When tetragonal NbLaO₄ (+1.5% uniaxial strain parallel to [001]) is calculated with DFT-r2SCAN, the static dielectric constant is 17. In experiments on unstrained NbLaO4 (C2/c), the static permittivity is 20 (ceramic, microwave frequency).
We ran GAM on Al₂GaInN₄ [Pmm2] and found that its static dielectric constant is 11.
We ran PBEsol+D3(BJ)-ATM on BaSr2CaTe4 [Cmmm] and found that its static dielectric constant is 12.
We ran DFT-r2SCAN on w-BN [P6₃mc] (sheared by +1.12% between the [11̄00] and [112̄0] axes) and found that its static dielectric constant is 7. Experimentally, unstrained BN (phase not stated) has a static permittivity of 7.1 (298 K, from infrared measurement).
We ran DFT-r2SCAN on ZnMgK₂STe₂ [Cm] and found that its static dielectric constant is 9.
We ran DFT-PBEsol on CaO (-1.6% uniaxial strain parallel to [110]) and found that its static dielectric constant is 15. When unstrained CaO (NaCl type, Fm-3m) is measured, the static permittivity is 12.
We ran r²SCAN+D3(BJ) on Zr₃GeO₈ [Pmmm] and found that its static dielectric constant is 33.
We ran DFT-PBEsol on GaRhTiMg [F4̄3m] and found that its static dielectric constant is 40.
When RbO₂Cl [Cmcm] is calculated with PBEsol+D3(BJ), the static dielectric constant is 7.
We ran DFT-PBEsol on ZnGeO₃ [C2/c] and found that its static dielectric constant is 12.
When SnCdBaO₄ [Pmc2₁] is calculated with DFT-PBEsol, the static dielectric constant is 13.
When TaLiNa₂O₄ [Cm] is calculated with DFT-PBEsol, the static dielectric constant is 46.
We ran DFT-r2SCAN on MgCa₂Te₃ [Cc] and found that its static dielectric constant is 7.
We ran DFT-PBEsol on TiIn₂ZnO₆ [R3] (-1.5% uniaxial strain parallel to [0001]) and found that its static dielectric constant is 21.
We ran DFT-PBEsol on Al₄AsSb₃ [I4̄2m] (remark: doubtful) and found that its static dielectric constant is 13.
We ran DFT-PBEsol on Tl₂YLaS₄ [P2/m] (+2.4% (001) biaxial strain) and found that its static dielectric constant is 25.
When Li4Ag4SeS3 [Cm] is calculated with DFT-PBEsol (remark: doubtful), the static dielectric constant is 12.
When NiSrF₆ [R3̄] is calculated with DFT-PBEsol, the static dielectric constant is 7.
When PbCs₂Cl₂At₂ [I4/mmm] (under 1.5 GPa) is calculated with DFT-PBEsol, the static dielectric constant is 10.
We ran DFT-PBEsol on HgBe₄S₅ [R3m] (remark: doubtful) and found that its static dielectric constant is 11.
We ran DFT-PBEsol on Ag₂SiS₃ [Cc] (remark: doubtful) and found that its static dielectric constant is 10.
When CsNbTeO6 [P312] is calculated with DFT-PBEsol, the static dielectric constant is 12.
We ran DFT-PBEsol on γ-Ge₃N₄ (under 2.5 GPa) and found that its static dielectric constant is 15. In the lab, Ge3N4 (amorphous) shows a static permittivity of 8 (film, vapor deposited, average over growth temperatures).
When CuAuCs₄As₂ [C2/m] (under 4 GPa) is calculated with DFT-PBEsol (remark: doubtful), the static dielectric constant is 13.